RuCu$_{4}$Au$_{4}$ (I4/mmm) / PBEsol / density of electronic states g(E) within roughly 0.4 eV on either side of the Fermi level 0.770 states/eV per atom / spin polarization near E$_{F}$ -12.95 % / largest local magnetic moment (spin contribution) 0.490 μB
Zr4NiP (P4/mcc), Pt substituting for Ni, 25% Pt / r²SCAN+rVV10+SOC / density of electronic states g(E) within roughly 0.4 eV on either side of the Fermi level 0.825 states/eV per atom
ScCo$_{4}$Au (F$\bar{4}$3m) / PBEsol / density of electronic states g(E) within roughly 0.4 eV on either side of the Fermi level 1.221 states/eV per atom / spin polarization near E$_{F}$ -71.05 % / largest local magnetic moment (spin contribution) 1.506 μB
RuPt$_{8}$ (I4/mmm) / LDA / density of electronic states g(E) within roughly 0.4 eV on either side of the Fermi level 1.545 states/eV per atom
TaIr$_{2}$ (Pnma), $\mathrm{Nb_{Ta}}$ center, 1-in-8 replacement / HISS / density of electronic states g(E) within roughly 0.4 eV on either side of the Fermi level 0.300 states/eV per atom
IrRh (R$\bar{3}$m), $\mathrm{v_{Ir}}$ (q = 0) center, 32-atom simulation cell / PBEsol / density of electronic states g(E) within roughly 0.4 eV on either side of the Fermi level 1.139 states/eV per atom
Ba$_{2}$Pt$_{3}$ (C2/c) / HSE06 / density of electronic states g(E) within roughly 0.4 eV on either side of the Fermi level 0.259 states/eV per atom
LaNi2Al5 (Immm), Zn substituting for Ni, 1 in 8 / BLYP / density of electronic states g(E) within roughly 0.4 eV on either side of the Fermi level 0.348 states/eV per atom
CoPt$_{4}$Ni$_{3}$Si$_{8}$ (Pm) / LDA / density of electronic states g(E) within roughly 0.4 eV on either side of the Fermi level 0.265 states/eV per atom
In$_{3}$AlN$_{3}$As (P3m1), $\mathrm{Sn_{As}}$ center, 1-in-4 replacement / optB86b-vdW / density of electronic states g(E) within roughly 0.4 eV on either side of the Fermi level 0.116 states/eV per atom
Ca2Rh3Pt (R-3m), Mg substituting for Ca, 1 in 8 / SCAN / density of electronic states g(E) within roughly 0.4 eV on either side of the Fermi level 0.762 states/eV per atom
Cu3Ru3Nb2 (P-3m1) / PBEsol / density of electronic states g(E) within roughly 0.4 eV on either side of the Fermi level 0.583 states/eV per atom
TaNbC$_{2}$ (R3m), $\mathrm{O_{C}}$ center (site 2 of 8), 12.5% O doping / MS-PBEl / density of electronic states g(E) within roughly 0.4 eV on either side of the Fermi level 0.354 states/eV per atom
HfMoAs (P31m), $\mathrm{Sn_{As}}$ center (9-fold site), 1-in-9 replacement / HSE12s / density of electronic states g(E) within roughly 0.4 eV on either side of the Fermi level 0.392 states/eV per atom
ZrIrAs (P31m), $\mathrm{v_{As}}$ (q = 0) center (next to 6 Ir and 3 Zr), 27-atom simulation cell / PBEsol+SOC / density of electronic states g(E) within roughly 0.4 eV on either side of the Fermi level 0.503 states/eV per atom
Pd$_{3}$In (Pm$\bar{3}$m), $\mathrm{Mo_{In}}$ center, 1-in-8 replacement / AM05 / density of electronic states g(E) within roughly 0.4 eV on either side of the Fermi level 0.640 states/eV per atom